First-principles data

Compound  Case  Functional  Remark  Mean length of the stretching bonds [Å]  Cartesian force constant between the bond's two atoms (along the bond) [eV/Å²]
OH-terminated α-cristobalite SiO2(101) with 4.9 single Si-OH groups per nm²  band of the Mo-Cl stretch of Cl bonded to Mo (one mode per cell) at the reacting site after the step O-MoCl4* + AlEt3 → O-MoEtCl3* + AlEt2Cl (earlier: MoCl5 binds at O-H and loses Cl as HCl), 1.6 nm² surface cell  r²SCAN+rVV10  the product may have lower forms  2.252  14.2